Calculated properties

When an O vacancy with added N near the interface of amorphous Al2O3 on amorphous InGaZnO4 (2.0 Å into the amorphous Al2O3 from interface 2) is calculated with HSE06 (remark: one site in one model; its depth differs with its charge; this method missed its lab check), the Fermi contact coupling of 14N at the atom carrying the most spin, charge state +2 is 41.0 MHz. When the reaction C5H13O3Si* + H* → C5H14O3Si at a full inhibitor layer of trimethoxy(propyl)silane (bound by Si(nPr)(OMe)3 + H* → SiC5H13O2* + CH4O; 2.0 per nm²) on amorphous TiO2 with 4.1 OH per 100 Å² of surface (1.46 nm² cell) is calculated with transition-state theory on optB88-vdW//r2SCAN+rVV10 (remark: r2SCAN+rVV10 missed its lab check on layers' densities and losses; one patch of a glass that a learned potential made; with estimated vibrations), the Arrhenius Ea,fwd at 250 °C is 0.69 eV, the common logarithm of the forward-reaction rate coefficient in s⁻¹ at 250 °C is 6.6, the Arrhenius activation energy of the gaseous product's desorption step, 250 °C is 1.92 eV and the log10 of the rate coefficient for desorption of the gaseous product in s⁻¹ at 250 °C is 1.7. We ran CCSD(T)//PBE0-D3(BJ) on the gas-phase reaction InH2Br → InH + HBr (remark: not checked against measurements) and found that its reaction enthalpy at 298 K is 130.6 kJ/mol. When an O atom (bonded to 1 In, 1 Ga and 1 Zn at 1.92 to 2.16 Å) in amorphous phase of In-Ga-Zn-O with 3:1:1 cation stoichiometry (defect-free, quenched sample 2) is calculated with LAK on r2SCAN geometries (remark: such values missed their lab check; a learned potential made the glass), the ¹⁷O quadrupolar coupling constant C_Q is 3.71 MHz.